First-principles data

| Formula | Space group | System | Method | Remark | Result |
|---|---|---|---|---|---|
| HBr on the unpassivated (111) face of bixbyite-phase Y2O3 | - | molecular adsorbate, areal density 0.52 nm⁻² | HSE06-D3//r2SCAN+rVV10 | not checked against measurements; at best metastable, as a reacted form is lower in r2SCAN+rVV10 | adsorbate binding energy E_b (more negative = stronger binding) -0.55 eV |
| beta-Si3N4 | P63/m | interstitial Mn, in the growth that favours it most, with chemical potentials relative to the elements of -0.26 eV for Mn | r2SCAN with HSE06 band edges | a lower state may be missing; not checked against measurements | E_form (E_F at midgap) 3.64 eV |
| diamond cubic Si | Fd-3m | Ag on Si's site next to interstitial H, charge -1, spin 1/2, about Cs symmetry, nucleus: Si with 3 Si at 2.31 to 2.32 Å and 1 Ag at 2.36 Å, 4.08 Å from the atom with the most spin | r2SCAN on HSE06 geometries | not fully relaxed; rough, as it's sensitive to the k-mesh; the isotropic part lacks core polarization | isotropic hyperfine constant a(²⁹Si) 10.9 MHz; ²⁹Si dipolar hyperfine coupling T (A∥ = a_iso + 2T) -0.62 MHz |
| Hf on Ta's site in amorphous TaN | - | mean over sites | r²SCAN | not checked against measurements; a learned potential made the glass; some hops don't start from their lowest state; sites were chosen for an easy hop of the host's atom | solute–vacancy binding energy for an adjacent Ta vacancy (positive = attraction) 0.34 eV; ΔE‡ for the hop into a neighboring Ta vacancy 1.05 eV; activation energy offset from tantalum self-diffusion by vacancy hopping (migration energy difference minus vacancy binding energy) -0.87 eV |
| intermediate minimum on the potential energy surface for the gas-phase ligand exchange ScCl3 + AlH(CH3)2 → ScHCl2 + Al(CH3)2Cl | - | total spin 0, having both the existing and the new bonds | ωB97X-D3(BJ) | - | Sc-Cl internuclear distance for the bond broken in going from reactants to products 2.41 Å; Mayer bond order for the scandium–chlorine bond that undergoes cleavage in the reaction 0.67; Al-H internuclear distance for the bond broken in going from reactants to products 1.71 Å; Mayer bond order for the aluminum–hydrogen bond that undergoes cleavage in the reaction 0.43; Sc–H separation for the bond created by the reaction 1.92 Å; Sc–H Mayer BO (bond made in the reaction) 0.52 |
| magnesium aluminium oxide spinel | - | point defect Mo_{Al} | DD-RSH-CAM | - | emission bandwidth at 300 K for electron capture by a center of charge +1 0.80 eV |
| homoepitaxial Ag adatom at a close-packed step on Ag(100) | - | - | transition-state theory on r2SCAN+rVV10 | this method missed its lab check on barriers | terrace hopping rate per path at 25 °C 4900 s⁻¹; terrace hopping rate per path at 100 °C 280000 s⁻¹; terrace hopping rate per path at 250 °C 2.7e+07 s⁻¹; terrace hopping rate per path at 400 °C 3.4e+08 s⁻¹ |
| five-coordinate site of α-AlF3(01-12) | - | reaction Al* + 3 F* + 2 HCOOH(g) → Al vacancy + AlF(HCOO)2(g) + 2 HF(g) at a top Al atom (originally bonded to 5 F), lateral cell area of 1.92 nm² | ωB97M-V//r2SCAN+rVV10 | r2SCAN+rVV10 missed its lab check on which materials etch | total reaction energy per atom removed 5.25 eV |
| polar dissociation of an isolated AlCl2(NCO) molecule to AlCl(NCO)⁺ and Cl⁻ by electron impact | - | - | PBE0-D3(BJ)//ωB97X-D3(BJ) | not checked against measurements | minimum energy thermochemically required for the reaction at 0 K 9.18 eV |
| TiCl4 adsorbed on bare Nb(110) | - | coverage 0.81 per nm², intact | r2SCAN+rVV10 | - | Bader charge on the adsorbate (net, positive for electron loss) -1.99 e; change in work function on adsorption (ΔΦ) -0.77 eV |
| wurtzite aluminium nitride | - | point defect Au_{i}, lowest-energy structure on the migration pathway | HSE | a rival form or path lies close; not checked against measurements | lowest eigenvalue of the elastic dipole tensor in charge state -1, with the Fermi level at the VBM (positive for lattice expansion) 26.0 eV; elastic dipole P_mid (intermediate eigenvalue, positive for outward expansion of the crystal), charge -1, E_F = VBM 30.8 eV; most positive principal value of the elastic dipole tensor for charge state -1, Fermi level pinned at the VBM (positive for an expansive defect) 38.9 eV |
| hafnium(IV) silicate (HfSiO4) | #141 | point defect Vac_{O}, charge -1, spin 1/2, about Cs symmetry, nucleus: O with 1 Si at 1.69 Å and 2 Hf at 2.09 to 2.23 Å, 3.94 Å from the atom with the most spin, mean of 2 alike | HSE | this charge is never the stable one | ¹⁷O principal hyperfine coupling constant (smallest in magnitude) -9.61 MHz; oxygen-17 hyperfine interaction tensor eigenvalue with the middle absolute value -9.92 MHz; largest-magnitude principal value of the ¹⁷O hyperfine tensor -14.4 MHz; core-polarisation term of the isotropic ¹⁷O HFCC 0.79 MHz |
| isolated V⁰–Br⁰ atom pair | - | lowest electronic state found, interaction energy divided by the bare nuclear Coulomb repulsion | scalar-relativistic r2SCAN | not checked against measurements | screening function Φ(R = 0.6 Å) 0.0395; screening function Φ(R = 0.7 Å) 0.0282; screening function Φ(R = 0.8 Å) 0.0203 |
| Sn-substituted ZrO2 with the tetragonal P42/nmc structure and an Sn cation fraction of 6.25% | - | zero external stress, random alloy modelled by one Zr30Sn2O64 SQS | GGA-PBEsol | not checked against measurements | short lattice constant of the pseudocubic cell 5.071 Å; intermediate pseudocubic lattice parameter 5.072 Å; largest pseudocubic lattice parameter 5.192 Å |
| clean (110) facet of W | - | reaction Mo(MeCp)(CO)2(NO) → Mo(MeCp)(CO)(NO)* + CO* (Mo(MeCp)(CO)2(NO) = dicarbonyl(methylcyclopentadienyl)(nitrosyl)molybdenum) at a full inhibitor layer of (dimethylamino)trimethylsilane (bound by SiMe3(NMe2) → SiC5H14N* + ½ H2; 2.0 per nm²), lateral cell area: 1.48 nm² | rev-vdW-DF2//r2SCAN+rVV10 | not checked against measurements; other bonds change too; the inhibitors move aside, over an unknown barrier | reaction energy from the separated reactants to the adsorbed products -7.01 eV |
| the gas-phase protolysis Cu(dmap)2 + HCl → Cu(dmap)Cl + Hdmap | - | Hdmap: 1-dimethylamino-2-propanol, dmap: 1-dimethylamino-2-propoxide | ωB97X-D3(BJ) | - | entropy change of the reaction at 298 K and 1 bar 71.2 J/(mol K); ΔZPE of reaction 11.2 kJ/mol |
| EtSH adsorbed on Ge(100)-(2×1), with one Cl on each dimer atom | - | molecular adsorbate, areal density 0.78 nm⁻² | ωB97M-V//r2SCAN+rVV10 | not checked against measurements | adsorbate binding energy E_b (more negative = stronger binding) -0.28 eV |
| Hf(MeCp)2Me(OMe) adsorbed on amorphous SiO2 with 4.1 Si-CH3 per nm² | - | molecular adsorbate, areal density 0.69 nm⁻² | HSE06-D3//r2SCAN+rVV10 | not checked against measurements; one small patch, and a learned potential made the glass | adsorbate binding energy E_b (more negative = stronger binding) -0.87 eV |
| gas-phase dissociative electron capture by [Ru(CO)4(thf)] producing [Ru(CO)4]⁻ and neutral tetrahydrofuran | - | thf: tetrahydrofuran | r2SCAN-D4//ωB97X-D3(BJ) | not checked against measurements | minimum energy thermochemically required for the reaction at 0 K -1.42 eV |
| vacant O site near the interface of amorphous Al2O3 on bixbyite-phase In2O3(001) | - | 5.2 Å from interface 1 on the amorphous Al2O3 side | TASK | one site in one model; the defect moves or rebonds away from this site; a nearby site is lower; a lower state of another sort isn't counted; a lower structure may be missing; the same calculation in HSE06 missed its lab check | +2/+1 transition level above the VBM of bixbyite In2O3 1.60 eV |
| RuCl2(CO)2 adsorbed on Ru(0001) precovered with 5.9 Cl per nm² | - | 1.02 nm² cell | optB88-vdW//rev-vdW-DF2 | the same calculation in rev-vdW-DF2 missed its lab check on clean surfaces | formation energy relative to Ru(s), CH4(g), H2O(g), HCl(g) and H2(g) 1.82 eV; ΔE_ads relative to the clean surface (positive = weaker adsorption) 2.24 eV |
| cubic boron nitride | - | point defect B_{i}, charge 0, spin 1/2, about C2v symmetry, nucleus: B with 4 N at 1.43 to 1.60 Å, 1.43 Å from the atom with the most spin, mean of 2 alike | HSE | in a test radical the isotropic part was over 25% off the all-electron value | ¹¹B Fermi contact term A_iso -12.9 MHz; axial part b of the boron-11 hyperfine tensor (where A∥ = a + 2b) 2.42 MHz |
| surface reaction CCH2CH2CCCHCHC_ads → CCH2CH2C_ads + CCHCHC_ads on Ir(111) with an O precoverage of 5.8 × 10¹⁴ atoms/cm² | - | simulation cell of 1.03 nm² in the surface plane | harmonic transition-state theory on RPBE//rev-vdW-DF2 | the layer rearranges into a higher form than its reference, and a lower one may exist; the barrier may be too high, as the path starts above the reactants' lowest state | lg(k_fwd/s⁻¹) at 200 °C -2.0; lg(k_fwd/s⁻¹) at 300 °C 0.7; lg(k_fwd/s⁻¹) at 400 °C 2.7 |
| non-crystalline In-Zn oxide of metal composition In:Zn = 1:1 | - | H atom (of a hydroxyl; nearest O at 0.979 and 2.26 Å; its O has In at 2.27 Å (which has 6 O), In at 2.31 Å (5 O), In at 2.41 Å (5 O)) at interstitial H (charge -1; as a hydroxyl; nearest metals In at 2.6 Å, In at 2.7 Å, In at 2.7 Å, Zn at 2.9 Å and Zn at 3.1 Å) | LAK on r2SCAN geometries | such values missed their lab check, which had only other elements; a learned potential made the glass; metals trap two of the electrons, and in HSE06 such forms are almost never as stable as charge +1; includes a lasting rearrangement of the glass | ²H quadrupolar coupling constant (C_Q) 0.263 MHz; η_Q 0.05 |
| clean (111) facet of Cu | - | inhibitor layer of butanoic acid (bound by nPrCOOH → C4H7O2* + ½ H2), 1.48 nm² periodic slab, molecular surface concentration 0.7 nm⁻² | r2SCAN+rVV10 | - | fraction of surface area covered by the molecules' vdW spheres 0.19; diameter of the widest gap between adsorbed molecules 9.1 Å; mean molecular height above the surface, measured to the topmost atom 5.3 Å |
| GaN(0001) with 5.7 × 10¹⁴ HF/cm² adsorbed on an initial termination of 75% Ga–OH and 25% Ga–H2O | - | lateral cell area of 1.05 nm² | r2SCAN+rVV10 | a rebuilt layer, which a real surface needn't reach; from a provisional projection; the polar slab has an unscreened field; the starting surface has a lower form | arithmetic mean of the H-N ICOHP over added H atoms bonded to 1 N -9.25 eV; average H–N ICOBI of added H atoms coordinated to 1 N 0.82 |
| an O vacancy in amorphous Ga-Zn oxide (Ga:Zn = 1:1) | - | 162-atom sample no. 1 | r²SCAN | a learned potential made the glass; not checked against measurements | long-range migration barrier from the lowest-energy site, charge state +2 1.77 eV |
| cubic gallium monophosphide | - | point defect B_{Ga}, zero net charge | HSE06 (partly with r2SCAN force constants) + T-matrix and Boltzmann transport | the same calculation in r2SCAN missed its lab check | lattice contribution to the thermal conductivity at 300 K with 1 × 10¹⁷ defects per cm³ 114 W/m·K; κ_L at 300 K with 1 × 10¹⁸ defects/cm³ 113 W/m·K; lattice thermal conductivity κ_l (300 K, 1e19 defects/cm³) 103 W/m·K; phononic thermal conductivity at 300 K with 1 × 10²⁰ defects per cubic centimeter 64.0 W/m·K; lattice thermal conductivity κ_L (300 K, 1e21 defects/cm³) 24.4 W/m·K |
| Mn replacing Si at the Σ11 (113)[1-10] STGB in fluorite-structure CoSi2 | - | substitutional at the most open Si site, one solute per 0.94 nm² | r²SCAN | not checked against measurements | impurity segregation energy with respect to a substitutional lattice site in bulk CoSi2 (negative if bound) -0.53 eV |
| gaseous SiCl3(NHtBu) | - | name: (tert-butylamino)trichlorosilane | ωB97M-V without VV10//ωB97X-D3(BJ) | not checked against measurements | α_iso (static, electronic) 18.0 Å³ |
| gas-phase reaction AlH3(NCMe) → AlH3 + MeCN | - | NCMe: acetonitrile | CCSD(T)//PBE0-D3(BJ) | - | bond-breaking enthalpy at 298 K 83.9 kJ/mol |
| polar orthorhombic (Pca21) Hf0.5Zr0.5O2 with Cr on 6.25% of the cation sites and compensating vacancies on 1.56% of the O sites | - | stress-free, one quasi-random Hf15Zr15Cr2O63 cell, uniform polarization reversal with oxygen crossing the cation planes, through Pbcm | HSE06 on r2SCAN+rVV10 geometries | not checked against measurements | activation barrier for ferroelectric switching 221.9 meV per formula unit |